{"formula": "BaCu₂Ni", "sg": "R3m", "xc": "DFT-HSE06", "compression modulus [GPa]": 53}
{"formula": "Al₂B₄N₅P", "sg": "R3", "xc": "PET-OMAD-S (machine-learned potential)", "compression modulus [GPa]": 206}
{"formula": "InNiSn", "sg": "F4̄3m", "xc": "DFT-PBEsol", "compression modulus [GPa]": 94}
{"formula": "N₂O₃Sc₄", "sg": "C2/m", "xc": "DFT-PBEsol", "compression modulus [GPa]": 154}